When hexagonal Nb2CrFe3 (10-10) (P63/mmc, hexagonal) (d_slab = 4.2 Å) is calculated with DFT-PBEsol, the mean distance to the nearest neighbour is 2.456 Å, the distance between the film's outermost nuclei is 2.739 Å and the shortest distance between two atoms is 2.326 Å. We ran MACE-MPA-0 (machine-learned potential) on a neutral In-site vacancy (next to 10 In and 2 Y) in cubic YIn7 (Fm-3m, cubic) (32-atom cell, Y-rich growth conditions) and found that its formation energy is 0.43 eV. We ran DFT-HSE06 on orthorhombic CaLaNiCu (110) (Amm2, orthorhombic) (d_slab = 5.7 Å) and found that its work function is 2.48 eV. When the (0001) surface of Nb4Mo3Ru2 (P-3m1) (8.2 Å film) is calculated with DFT-PBEsol, the calculated band gap is 0.00 eV. We ran DFT-r2SCAN on monoclinic Zn2Cr3O8 (C2/m, monoclinic) and found that its density of states within about 0.4 eV of the Fermi level is 0.308 states/eV per atom, its spin polarisation near the Fermi level is 100 % and its largest spin moment on one atom is 1.965 μB. We ran HSE12s on Ti replacing vanadium in trigonal Hf2VN3 (P-3m1, trigonal) (site fraction 1/4) (remark: doubtful) and found that its density of states within about 0.4 eV of the Fermi level is 0.276 states/eV per atom. When monoclinic CaPb2Br6 (C2/m, monoclinic) is calculated with DFT (LDA), the volume is 31.0 Å³/atom. We ran r2SCAN+SOC on Pb substituting for Ag (site 1 of 5) in Au3Ag12Cu (P4/mmm) (1 in 24) (remark: doubtful: it includes the strain energy of another functional's geometry) and found that its substitution energy is 0.51 eV.